crystal, space group, case, theory, remark, result
clean (10-10) facet of GaN, -, "etch step *GaBr + HBr(g) → *GaBr-Br + H (on 1 N), where Br is shared with Ga (HBr splitting its H-Br bond; once the site has reacted with 1 HBr), 0.99 nm² supercell", HSE06-D3(BJ)//r2SCAN+rVV10, not checked against measurements; a barrierless path may exist; the molecule first splits at other atoms; the product isn't quite the equation's; the saddle may be that of another motion, reverse barrier (from an intermediate) 2.53 eV
"initially bare rutile GeO2(110), after replacing 3.7 O per nm² by 2 F each", -, 1.07 nm² cell, r2SCAN+rVV10, sensitive to the slab's thickness, mean Bader charge before the modification (surface Ge bonded to 1 F of the added atoms) 2.54 e; mean Bader charge after the modification (surface Ge bonded to 1 F of the added atoms) 2.62 e; mean length of the intact back bonds to O before the modification (surface Ge bonded to 1 F of the added atoms) 1.893 Å; mean length of the intact back bonds to O after the modification (surface Ge bonded to 1 F of the added atoms) 1.899 Å
Sb on Ru's site in amorphous Ru50Ti50, -, mean over sites, RPBE on r2SCAN geometries, not checked against measurements; a learned potential made the glass; some hops end in hardly any well; sites were chosen for an easy hop of the host's atom, barrier to hop into a neighbouring Ru vacancy 0.40 eV
ordered Ga0.5Al0.5Sb, P-4m2, "Pd_Al center, alloy with an ordered atomic arrangement", DD-RSH-CAM, "spin-orbit coupling matters here, and is left out; may be too deep; less sure for a partly filled d or f shell", transition level above valence band (0/-1) 0.51 eV; transition level below conduction band (0/-1) 0.65 eV; transition level above valence band (-1/-2) 0.86 eV; transition level below conduction band (-1/-2) 0.30 eV
gas-phase dissociation Y(NEtMe)2(OH) → Y(NEtMe)(OH) + NEtMe, -, -, B2GP-PLYP-D3(BJ)//ωB97X-D3(BJ), not checked against measurements, bond dissociation energy at 0 K 3.54 eV
amorphous Ga-Zn oxide (Ga:Zn = 1:1), -, "Zn atom (bonded to 4 O; 3.51 Å from the defect) at an O vacancy (charge 0; the missing O was bonded to 2 Ga and 1 Zn; nearest metals Ga at 1.2 Å, Ga at 1.7 Å, Zn at 2.7 Å, Ga at 3.1 Å and Zn at 3.3 Å)", LAK on r2SCAN geometries, such values missed their lab check; a learned potential made the glass, quadrupole coupling C_Q of ⁶⁷Zn 17.8 MHz
TiSi2, Cmcm, boron trapped by the titanium vacancy, PBEsol on rescaled r2SCAN geometries, not checked against measurements, log10 of the vacancies per host atom needed to trap half of the B (100 °C) -14.8; log10 of the vacancies per host atom needed to trap half of the B (400 °C) -8.9; log10 of the vacancies per host atom needed to trap half of the B (800 °C) -6.1
ordered In0.5Al0.5P, P-4m2, Ar_i center, DFT-r2SCAN, -, Bader charge of the Ar atom (defect charge +2) -0.10 e; Bader charge of the Ar atom (defect charge 0) -0.19 e
(CH3)2NNH2* decomposition to CH3N(CH2)NH2* and H* on the (0001) face of ruthenium carrying 2.5 acetylacetonate groups per square nanometer, -, "1.59 nm² cell, acac: acetylacetonate", harmonic transition-state theory on r2SCAN+rVV10//rev-vdW-DF2, "the same calculation in rev-vdW-DF2 missed its lab check on clean surfaces' barriers; any barrier to entering the layer is left out; may be too fast, as any rise to the separated fragments isn't counted", "log10 of the reaction probability per collision from the gas (300 °C, if the layer doesn't block it) 0.0"
Si-I, -, "In_Si–Cr_i pair, charge +1, spin 2, about Cs symmetry, nucleus: Si with 4 Si at 2.33 to 2.36 Å, 4.89 Å from the atom with the most spin", r2SCAN on HSE06 geometries, the isotropic part lacks core polarization, isotropic ²⁹Si hyperfine coupling a -8.27 MHz; axial ²⁹Si hyperfine coupling b (A∥ = a + 2b) -0.76 MHz
"2D Pb2SSe (SnS prototype), top Pb+S, bottom Pb+Se", -, energy-minimized from a polar starting model, HSE06 on r2SCAN+rVV10 geometries, not checked against measurements, calculated band gap 2.0 eV
amorphous In-Ga-Zn oxide (In:Ga:Zn = 3:2:1), -, "In atom (bonded to 5 O; 3.03 Å from the defect) at interstitial H (charge -1; as a hydroxyl; nearest metals In at 2.5 Å, In at 2.6 Å, Ga at 2.6 Å, In at 2.6 Å and In at 2.8 Å)", HSE06 on r2SCAN geometries, "such values missed their lab check, which had only other elements; a learned potential made the glass; it may ionize in a larger cell; metals trap two of the electrons, and in HSE06 such forms are almost never as stable as charge +1", quadrupole coupling C_Q of ¹¹⁵In -103 MHz
solution equilibrium [Al(H2O)6]^3+ + C9H6NO^- <=> [Al(C9H6NO)(H2O)4]^2+ + 2 H2O with water as the solvent, -, "ligand, in any protonation state: 8-hydroxyquinolinate", PBE0-D3(BJ)/SMD//B3LYP-D4 with 12 explicit outer waters, the same calculation in ωB97M-V/SMD missed its lab check; the method's mean absolute error on like measurements is 3.3 log units, log10 of the binding constant at 25 °C 12.5
aqueous-phase Si–Br bond breaking induced by the OH⁻ ion in Si(SiH3)3–Br (model cluster for halogen-etched silicon), -, "microsolvated by 4 additional H2O, c(etchant) = 1 mol/L, direct path without an adduct", B3LYP-D4/C-PCM, "this method missed its lab check; rough, as its top isn't a saddle", Gibbs energy rise at 25 °C (between the two points that set ωB97M-V's barrier) 36.7 kJ/mol
splitting of Al(CH3)2Cl* into Al(CH3)Cl* and CH3* on the aluminum-terminated (110) face of Al3Ta already carrying 8.6 adsorbed chlorine atoms per square nanometer, -, 1.4 nm² surface supercell, rev-vdW-DF2, "this method missed its lab check on clean surfaces' barriers; the layer has a lower arrangement that the search missed; the surface itself rearranges; may include a further rebuilding of the surface; no saddle, and the path may rise further", energy of the proposed path's top relative to the gas-phase reactant 0.68 eV
elementary step cyclo[CH2CH2CH2CH2CH2CH2CH2CH]* → cyclo[CH2CH2CH2CH2CH2CH2CHCH]* + H* on the Al/Cu-terminated θ-CuAl2(101) surface, -, -, harmonic transition-state theory on r2SCAN+rVV10//rev-vdW-DF2, the same calculation in rev-vdW-DF2 missed its lab check on barriers, "log10 of the forward rate constant in s⁻¹ (200 °C) 2.1; log10 of the forward rate constant in s⁻¹ (300 °C) 4.1; log10 of the forward rate constant in s⁻¹ (400 °C) 5.5; log10 of the backward rate constant in s⁻¹ (300 °C, per site at unit coverages) 6.4"
gas-phase oxidative addition Cu(acac) + N2H4 → Cu(acac)(NH2)2, -, acac: acetylacetonate, transition-state theory with Eckart tunneling on ωB97M-V//ωB97X-D3(BJ), this method missed its lab check on rates; spin-contaminated; may be far slower at low pressure; the pair may be trapped as a complex, "log10 of the reaction probability per collision (100 °C, high-pressure limit) -12.0; log10 of the reaction probability per collision (200 °C, high-pressure limit) -10.6; log10 of the reaction probability per collision (300 °C, high-pressure limit) -9.5; log10 of the reaction probability per collision (400 °C, high-pressure limit) -8.8"
pristine monoclinic HfO2(-111), -, "N atom (in C6H18N3Zr; bonded to 2 C and Zr, and to Hf of the surface; one of 2 alike) of the adsorbed product of the step Zr(NMe2)4 → Zr(NMe2)3* + NMe2*, adsorbate coverage of 0.76 per nm²", r2SCAN ΔSCF on r2SCAN+rVV10 geometries, "its lab check passed, but had no case like this; the product may have lower forms", "core-level N 1s binding energy (from the vacuum level of the adsorbate-free surface, calibrated to one measured line) 403.29 eV"
gaseous YHEt2, -, name: diethylhydridoyttrium, binary-encounter-Bethe (BEB) theory on G0W0 levels//ωB97X-D3(BJ), not checked against measurements, total electron-impact ionization cross section at 10 eV 0.962 Å²; total electron-impact ionization cross section at 12 eV 2.28 Å²; total electron-impact ionization cross section at 15 eV 4.58 Å²; total electron-impact ionization cross section at 20 eV 8.76 Å²; total electron-impact ionization cross section at 30 eV 14.2 Å²; total electron-impact ionization cross section at 50 eV 18.1 Å²
Na_1 on Pt(100), -, -, transition-state theory on RPBE with r2SCAN+rVV10's prefactor, the same calculation in r2SCAN+rVV10 missed its lab check on barriers, rate per path of hopping in the easiest direction (25 °C) 3.9e+09 s⁻¹; rate per path of hopping in the easiest direction (100 °C) 1.4e+10 s⁻¹; rate per path of hopping in the easiest direction (250 °C) 6.3e+10 s⁻¹
wurtzite AlN, P63mc, "Na_Al center, charge +2, spin 1, about C3v symmetry, nucleus: Al with 4 N at 1.87 to 1.91 Å, 3.25 Å from the atom with the most spin, mean of 3 alike", PBEsol on HSE06 geometries, the ground state is unsure; may be spin-contaminated, quadrupole coupling eQVzz/h of ²⁷Al 4.59 MHz; net spin on the atom (in its Voronoi cell) -0.001 electrons
otherwise clean GaSb(110) surface, -, "reaction PH2* → PH* + H* (decomposition of an adsorbed fragment; the group's H moves to a surface Sb atom that is three or more bonds from its site, and its P atom bonds to a surface Ga atom that is two bonds from its site) at two bonded surface atoms (Ga-PH2 and Sb-H), surface cell area 1.58 nm²", RPBE//r2SCAN+rVV10, r2SCAN+rVV10 missed its lab check on barriers; the surface rearranged as it relaxed, activation barrier 1.73 eV; reverse barrier 0.19 eV
Rh(acac)(CO)2* → Rh(acac)(CO)* + CO* step on Rh(211) with 7.9 NH per 100 Å² preadsorbed, -, "1.78 nm² cell, acac: acetylacetonate", RPBE//rev-vdW-DF2, "the barrier may be too high, as the path starts above the reactants' lowest state; the layer rearranges into a higher form than its reference, and a lower one may exist", activation barrier from the adsorbed reactant 0.57 eV; energy of the transition state relative to the gas-phase reactant 0.58 eV
the aqueous cleavage of the Zr-O bond of Zr(OSiH3)2(OH)-OSiH3 (a cluster model of a silicate of Zr) by HF with H3O⁺, -, "3 further explicit waters, etchant at 1 mol/L, its parts already together, a second alternative to the lowest path found, a path on which the metal first binds the new group", r2SCAN-D4/SMD//B3LYP-D4, "this method missed its lab check; the vibrations don't confirm a saddle; the metal has fewer neighbors than in many solids, so may react far more easily than its film; the metal may hold too few waters; ωB97M-V's barriers on metals are below measured ones; forms with a further bridge, which can be much lower, were left out", Gibbs energy barrier at 25 °C (largest rise from the reactants or any minimum reached first) 45.2 kJ/mol
the reaction SiH2Cl2* → SiHCl2* + H* on Si-terminated Mo3Si(110) precovered with 5.9 I per nm², -, 1.35 nm² cell, RPBE//rev-vdW-DF2, "an adsorbed state may be short-lived; the reactant is unbound in this method, so this means little", activation barrier from the adsorbed reactant 2.02 eV
first transition state in the aqueous cleavage of the Si-O bond of Si(C6H5)(OH)2-OSiH3 (a cluster model of a low-k film or a silane's monolayer) by H3PO4, -, "3 further explicit waters, etchant at 1 mol/L, associative path; at this point: Si-O forms", ωB97M-V/SMD//B3LYP-D4, -, Si-O Wiberg bond order (bond to the leaving group) 0.66; intrinsic atomic orbital charge on the central Si 1.80 e; intrinsic atomic orbital charge on the leaving O -1.02 e; Si-O Wiberg bond order (forming bond) 0.18
ordered Hf0.5Zr0.5O2, Pc, "La_Zr center, overall spin moment 3 μB when the defect charge is +2, 2 μB when it is +1", DFT-HSE06, the same atoms are lower as another defect; the spin is unsure; such values missed their lab check, "effective phonon energy (charge +2, along the +2/+1 configuration coordinate) 28 meV; relaxation energy (charge +1, from the geometry of charge +2) 1.39 eV; Huang Rhys factor (charge +1, from the geometry of charge +2) 39; effective phonon energy (charge +1, along the +2/+1 configuration coordinate) 31 meV"
Hf(NH2)Cp adsorbed on Hf/N-terminated HfN(100), -, -, r2SCAN+rVV10//rev-vdW-DF2, the same calculation in rev-vdW-DF2 missed its lab check, "formation energy (against Hf(s), CH4(g), NH3(g) and H2(g)) 3.16 eV"
"acetylacetone (enol) adsorbed on GaAs(100)-(2×2), ending in As dimers with one H each", -, 0.78 intact molecules per nm², r2SCAN+rVV10, not checked against measurements, adsorption energy (negative if bound) -0.63 eV
otherwise clean GaP(110) surface, -, "reaction Ga(C2H5)2* → GaC2H5* + H* + C2H4(g) (β-hydride elimination; the group's β H atom goes to a surface Ga atom that is three or more bonds from its site) at two bonded surface atoms (Ga-H and P-Ga(C2H5)2), 1.25 nm² surface cell", r2SCAN+rVV10, -, zero-point correction to the activation barrier -0.16 eV; zero-point correction to the reaction energy (to the separated products) -0.20 eV
Al2O3 on In0.5Ga0.5As(110), -, O atom (bonded to 3 Al at 1.76 to 1.86 Å; 3.3 Å from the defect's centre; 1.7 Å into the amorphous Al2O3 from the interface) at a Ga dangling bond (backed by three As) with added F (charge 0; 0.6 Å into the In0.5Ga0.5As from the interface) in a stack, r2SCAN ΔSCF on HSE06 geometries, atoms' shifts narrowly missed their lab check; one small model of the interface; the alloy is an ordered stand-in, core-level O 1s binding-energy shift (relative to the mean line inside the amorphous Al2O3 without the defect) -0.76 eV
InAlP2 (P-4m2) with Si on 3.12% of the P sites (6.8×10²⁰ cm⁻³), -, "ordered alloy, periodic array of neutral dopants, at the undoped r2SCAN lattice, no spin-orbit coupling", HSE06 on r2SCAN geometries, not checked against measurements; one dopant per cell can't show mixed charge states, number of free carriers per dopant in the host's bands 0.00